WV2Si6 (C222)
functional: mBEEF
density of electronic states g(E) within roughly 0.2 eV on either side of the Fermi level: 0.415 states/eV per atom

Ru$_2$NiAl$_3$ (Cmmm), in the unit cell of Ru$_2$PtAl$_3$
functional: DFT (LDA)
density of electronic states g(E) within roughly 0.2 eV on either side of the Fermi level: 0.288 states/eV per atom

BaAu$_2$ (P6/mmm), in the unit cell of BaCu$_2$
functional: DFT (LDA)
density of electronic states g(E) within roughly 0.2 eV on either side of the Fermi level: 0.449 states/eV per atom
mean Fermi velocity ⟨v$_F$⟩: 6.122 10⁵ m/s

CaYC4 (Cmmm), +3% uniaxial strain along [001]
functional: r2SCAN+D3(BJ)
density of electronic states g(E) within roughly 0.2 eV on either side of the Fermi level: 0.147 states/eV per atom
strain energy E$_s$: 6.256 meV/atom
uniaxial stress σ (positive in tension): 4.332 GPa

Ta3In (P63/mmc)
functional: rSCAN
density of electronic states g(E) within roughly 0.2 eV on either side of the Fermi level: 1.197 states/eV per atom

Be3SnS2Te2 (P3m1), at 6 GPa
functional: r2SCAN+SOC
density of electronic states g(E) within roughly 0.2 eV on either side of the Fermi level: 0.197 states/eV per atom

FeCo$_2$AlC (P4/mmm), biaxially strained by -2% in the (100) plane
functional: revTPSS
density of electronic states g(E) within roughly 0.2 eV on either side of the Fermi level: 0.493 states/eV per atom
electron spin polarization in an energy window around E$_F$: -7.01 %
maximum site-projected spin moment: 0.606 μB

La$_2$CoNiS$_6$ (R-3)
functional: optB88-vdW+SOC
density of electronic states g(E) within roughly 0.2 eV on either side of the Fermi level: 0.597 states/eV per atom

SrPdPt$_2$O$_6$ (Cmmm), biaxially strained by +3% in the (100) plane
functional: SCAN
density of electronic states g(E) within roughly 0.2 eV on either side of the Fermi level: 0.141 states/eV per atom

AgCuGa (P-6m2)
functional: DFT-HSE06
density of electronic states g(E) within roughly 0.2 eV on either side of the Fermi level: 0.218 states/eV per atom
mean Fermi velocity ⟨v$_F$⟩: 11.76 10⁵ m/s
modulus of rigidity (Hill average): 35.30 GPa
Young's modulus E in the Hill approximation: 94.26 GPa
elastic modulus C$_{11}$: 169.7 GPa
elastic modulus C$_{12}$: 79.28 GPa

La2InN (P63/mmc)
functional: DFT (LDA)
density of electronic states g(E) within roughly 0.2 eV on either side of the Fermi level: 1.081 states/eV per atom

NiF$_3$ (nickel(III) fluoride) (R-3c), in the unit cell of PdF$_3$
functional: DFT-HSE06
remark: doubtful: it relaxed to a cell whose proportions differ from the given one's by over 8%
density of electronic states g(E) within roughly 0.2 eV on either side of the Fermi level: 0.133 states/eV per atom
electron spin polarization in an energy window around E$_F$: 100 %
maximum site-projected spin moment: 1.311 μB

VN$_2$S$_6$ (R3), biaxially strained by +1.5% in the (0001) plane
functional: SOGGA11
density of electronic states g(E) within roughly 0.2 eV on either side of the Fermi level: 0.379 states/eV per atom

CuO (P42/mmc)
functional: DFT-HSE06
density of electronic states g(E) within roughly 0.2 eV on either side of the Fermi level: 0.377 states/eV per atom
mean Fermi velocity ⟨v$_F$⟩: 3.990 10⁵ m/s

Au8Al (I4/mmm)
functional: PBEsol+D3(BJ)
remark: doubtful
density of electronic states g(E) within roughly 0.2 eV on either side of the Fermi level: 0.335 states/eV per atom

YNbP$_2$ (R-3m), in the unit cell of YHfP$_2$
functional: rMS-RPBEl
density of electronic states g(E) within roughly 0.2 eV on either side of the Fermi level: 0.404 states/eV per atom
mean Fermi velocity ⟨v$_F$⟩: 4.165 10⁵ m/s

CuAuSn$_8$ (C222)
functional: HISS
density of electronic states g(E) within roughly 0.2 eV on either side of the Fermi level: 0.380 states/eV per atom

AgNi2InSb (P3m1)
functional: DFT-PBEsol
density of electronic states g(E) within roughly 0.2 eV on either side of the Fermi level: 0.359 states/eV per atom
modulus of rigidity (Hill average): 49.09 GPa
Young's modulus E in the Hill approximation: 129.9 GPa
elastic modulus C$_{11}$: 193.8 GPa
elastic modulus C$_{12}$: 111.1 GPa
elastic modulus C$_{13}$: 77.00 GPa

In3AlSb2As2 (R3m), +2.4% biaxial strain in the (0001) plane, other dimensions held
functional: BEEF-vdW
density of electronic states g(E) within roughly 0.2 eV on either side of the Fermi level: 0.052 states/eV per atom
strain energy E$_s$: 10.70 meV/atom
avg. in-plane stress (+ = tension): 2.114 GPa

MgZrPdAg (F-43m)
functional: TM
density of electronic states g(E) within roughly 0.2 eV on either side of the Fermi level: 0.779 states/eV per atom
mean Fermi velocity ⟨v$_F$⟩: 3.934 10⁵ m/s

C15 NbCo$_2$, under uniaxial strain of +1% in the [111] direction
functional: DFT-r2SCAN
density of electronic states g(E) within roughly 0.2 eV on either side of the Fermi level: 1.485 states/eV per atom
strain energy E$_s$: 1.423 meV/atom
uniaxial stress σ (positive in tension): 3.512 GPa

Zr5W (C2/m)
functional: BEEF-vdW
density of electronic states g(E) within roughly 0.2 eV on either side of the Fermi level: 1.380 states/eV per atom

V$_3$Ni$_2$ (I4/mmm), under uniaxial strain of +1% in the [001] direction
functional: DFT-PBEsol
density of electronic states g(E) within roughly 0.2 eV on either side of the Fermi level: 0.901 states/eV per atom
strain energy E$_s$: 1.108 meV/atom
uniaxial stress σ (positive in tension): 3.096 GPa

SiGe$_4$C (P3m1), P = 6 GPa
functional: HISS
density of electronic states g(E) within roughly 0.2 eV on either side of the Fermi level: 0.030 states/eV per atom

PtAlPb (F-43m)
functional: PBEsol+SOC
density of electronic states g(E) within roughly 0.2 eV on either side of the Fermi level: 0.315 states/eV per atom
mean Fermi velocity ⟨v$_F$⟩: 9.168 10⁵ m/s

InCu (P6$_3$/mmc), P = 5 GPa
functional: AM05
density of electronic states g(E) within roughly 0.2 eV on either side of the Fermi level: 0.426 states/eV per atom
mean Fermi velocity ⟨v$_F$⟩: 10.53 10⁵ m/s

Au$_2$AgZn (R-3m), in the unit cell of Au$_2$AgAl
functional: DFT-HSE06
density of electronic states g(E) within roughly 0.2 eV on either side of the Fermi level: 0.216 states/eV per atom
mean Fermi velocity ⟨v$_F$⟩: 13.40 10⁵ m/s

Zr$_4$CN$_2$ (I4/mmm)
functional: DFT-HSE06
density of electronic states g(E) within roughly 0.2 eV on either side of the Fermi level: 0.386 states/eV per atom

TaCu3 (P4/mmm)
functional: DFT-r2SCAN
density of electronic states g(E) within roughly 0.2 eV on either side of the Fermi level: 0.595 states/eV per atom
mean Fermi velocity ⟨v$_F$⟩: 5.136 10⁵ m/s
unscreened plasma energy averaged over polarisation directions: 6.232 eV
in-plane Drude plasma frequency: 6.828 eV
ω$_p$ ∥ c: 4.823 eV
orientationally averaged ρλ figure of merit: 7.728 10⁻¹⁶ Ω m²

TiNb$_2$Mo$_3$ (P4/mmm)
functional: r2SCAN+SOC
density of electronic states g(E) within roughly 0.2 eV on either side of the Fermi level: 1.084 states/eV per atom

W$_2$TaAl (P4$_2$/mmc)
functional: DFT-PBEsol
remark: doubtful
density of electronic states g(E) within roughly 0.2 eV on either side of the Fermi level: 0.406 states/eV per atom

Sr$_2$BaIn (P4mm)
functional: MS1
density of electronic states g(E) within roughly 0.2 eV on either side of the Fermi level: 0.711 states/eV per atom
mean Fermi velocity ⟨v$_F$⟩: 3.418 10⁵ m/s